crystal, symmetry, method, volume [Å³/atom]
MgCdO₂, R3̄m, HSE06 hybrid DFT, 11.2